{"compound": "tetragonal La₂Mg₃Ba", "space_group": "P4/mmm, no. 123", "system": "-1.5% uniaxial strain along [110]", "method": "HSE06 hybrid DFT", "computed band gap [eV]": 0.00}